Computed values

NaIrTe2 (P-3m1) was studied in GGA-PBEsol, where its hole eff. mass (directional harmonic avg.) equals 0.481 m0, its G$_{Hill}$ equals 27.52 GPa, its Young's modulus (Voigt–Reuss–Hill average) equals 69.80 GPa, its c$_{11}$ equals 125.3 GPa and its c$_{12}$ equals 41.30 GPa. Within TASK, AuAlSe$_2$ (R$\bar{3}$m, no. 166) is found to have a hole eff. mass (directional harmonic avg.) of 0.522 m0. Ba2Sr2Ti2Se7S (P1) was studied in GGA-PBEsol, where its hole eff. mass (directional harmonic avg.) equals 0.909 m0, its G$_{Hill}$ equals 12.91 GPa, its Young's modulus (Voigt–Reuss–Hill average) equals 34.16 GPa, its highest Γ-point phonon frequency of the simulation cell equals 441.6 1/cm, its E$_{mix}$ (ref. BaSrTiS$_4$ and BaSrTiSe$_4$, both P21/m) equals -1.802 meV per atom and its Poisson's ratio (Voigt–Reuss–Hill average) equals 0.323. Ga$_2$AlNP$_2$ (Imm2, no. 44) was studied in r2SCAN meta-GGA, where its hole eff. mass (directional harmonic avg.) equals 0.278 m0. YAlF$_6$ (Fm$\bar{3}$m, no. 225) was studied in HSE06 hybrid DFT (remark: doubtful), where its hole eff. mass (directional harmonic avg.) equals 3.753 m0. Al$_3$P$_2$As (I$\bar{4}$m2, no. 119) was studied in r2SCAN meta-GGA, where its hole eff. mass (directional harmonic avg.) equals 0.332 m0. Ga$_3$Al$_2$BAs$_6$ (P3m1, no. 156) was studied in M11-L, where its hole eff. mass (directional harmonic avg.) equals 0.158 m0. Within DFT-LDA, NaGaGeS4 (I-4) is found to have a hole eff. mass (directional harmonic avg.) of 0.886 m0. Within r2SCAN+D3(BJ)-ATM, Li$_2$MgBr$_2$Cl$_2$ (Cmmm, no. 65) (remark: doubtful) is found to have a hole eff. mass (directional harmonic avg.) of 0.893 m0. Within r2SCAN+D3(BJ)-ATM, Fr$_6$O$_2$IBr (P$\bar{6}$m2, no. 187) (remark: doubtful) is found to have a hole eff. mass (directional harmonic avg.) of 4.191 m0. Within GGA-PBEsol, Ag$_2$AcLaSe$_4$ (P2/m, no. 10) is found to have a hole eff. mass (directional harmonic avg.) of 0.393 m0, a G$_{Hill}$ of 15.42 GPa, a Young's modulus (Voigt–Reuss–Hill average) of 42.52 GPa, a Poisson's ratio (Voigt–Reuss–Hill average) of 0.379 and an aggregate compressional wave velocity V$_P$ of 3.279 km/s. Within GGA-PBEsol, Cs3Bi3Se5S (Cm) (remark: doubtful) is found to have a hole eff. mass (directional harmonic avg.) of 1.260 m0.